Q: What does r2SCAN+rVV10 give for a surface Cu atom (bonded to 9 Cu, and to O of the adsorbate; 0.1 Å above the adsorbate-free surface's top heavy atom; one of 3 alike) beside reacted N2O (split into N2 (on Cu) and O (on Cu)) on uncovered (111) face of copper (coverage 1.14 per nm²) (remark: other products may be lower)?
A: The shortest Cu-Cu bond distance is 2.46 angstrom, the longest Cu–Cu bond is 2.68 angstrom and the surface–adsorbate Cu–O bond length is 1.88 angstrom.